Computed values

Calculations on O at an interstitial site near the interface between the MoS2 monolayer and its amorphous HfO2 overlayer (0.1 Å into the monolayer MoS2 from interface 2, bonded to 3 Hf at charge +2, bonded to 3 Hf at charge -2, Fermi level at the VBM of monolayer MoS2, against O2 molecules) with HSE06+D3(BJ) (remark: one site in one model; the defect moves or rebonds away from this site; its depth differs with its charge; not checked against measurements) yield an E_f (q = -2) of 3.15 eV. Calculations on substitutional lanthanum on the silicon site in the vicinity of the polar-face 4H-SiC/SiO2 interface (3.0 Å into the amorphous SiO2 from interface 2, the C face, (000-1), of 4H-SiC against SiO2, at a site bonded to 1 C + 3 O, Fermi level at the VBM of 4H-SiC, against double hcp La and Si) with HSE (remark: one site in one model; includes a wider rearrangement of the stack; not converged with the cell's size; a hybrid's energy for a metal is a doubtful reference; not checked against measurements) yield an E_f (q = +1) of -0.50 eV. Calculations on an O2_i molecule in a-In-Ga-Zn-O at an In:Ga:Zn atomic ratio of 4:2:3 (at a site beside a void where it rests at charge 0 as a triplet O2 molecule, with O bonded to Zn at 2.32 Å, Zn at 2.37 Å, and O bonded to Zn at 2.23 Å, Fermi level at the conduction band minimum, against O2 gas) with HISS (remark: a learned potential made the glass; not checked against measurements, and a related check on crystals missed; without dispersion; one site in one model) yield an E_f (q = -2) of -0.44 eV. Calculations on interstitial H near SiO2 on Si-strained Si0.75Ge0.25(110) (0.2 Å into the Si0.75Ge0.25 from interface 1, bonded to 1 Si at charge +1, bonded to 1 Si at charge -1, Fermi level at the VBM of Si0.75Ge0.25, against H2 molecules) with HISS (remark: one site in one model; not checked against measurements) yield an E_f (q = +1) of 0.29 eV.